Calculated properties

| Formula | Space group | Method | Remark | Result |
|---|---|---|---|---|
| In2GaTe3 | C2/m | HSE06 | - | calculated minimum vertical gap between the valence and conduction bands 1.95 eV; calculated band gap including spin-orbit coupling 1.71 eV; density 5.06 g/cm^3; formation energy ΔE_cp relative to the most competing phases 20 meV atom⁻¹ |
| TiGeO4 | Cmcm | HSE06 | - | calculated minimum vertical gap between the valence and conduction bands 3.37 eV |
| Rb2NO2Br | Amm2 | HSE06+D3 | - | calculated minimum vertical gap between the valence and conduction bands 4.67 eV; calculated band gap including spin-orbit coupling 4.60 eV; density 3.58 g/cm^3; formation energy ΔE_cp relative to the most competing phases 10 meV atom⁻¹ |
| HfULu2O8 | I-4 | HSE06 | - | calculated minimum vertical gap between the valence and conduction bands 3.85 eV; density 10.45 g/cm^3; formation energy ΔE_cp relative to the most competing phases 29 meV atom⁻¹ |
| TmPS | Pnma | HSE06 | 4f levels left out | calculated minimum vertical gap between the valence and conduction bands 0.43 eV |
| Ba4Sb6O19 | I23 | HSE06 | - | calculated minimum vertical gap between the valence and conduction bands 2.78 eV |
| CuMg2InSe4 | Cm | HSE06 | - | calculated minimum vertical gap between the valence and conduction bands 1.03 eV |
| HgBa2Te2 | P4/nmm | HSE06 | - | calculated minimum vertical gap between the valence and conduction bands 1.77 eV |
| Hg3Mg3Li2SiS9 | Cm | r2SCAN | - | calculated minimum vertical gap between the valence and conduction bands 2.12 eV |
| Ga2P2HCl | P21/m | HSE06 | - | calculated minimum vertical gap between the valence and conduction bands 2.44 eV; calculated band gap including spin-orbit coupling 2.33 eV |
| Ga3MnO6 | P-1 | HSE06 | - | calculated minimum vertical gap between the valence and conduction bands 3.44 eV; density 5.51 g/cm^3; formation energy ΔE_cp relative to the most competing phases 12 meV atom⁻¹ |
| Fe2Cr3O12 | R-3 | r2SCAN+U+rVV10 | - | calculated minimum vertical gap between the valence and conduction bands 2.28 eV |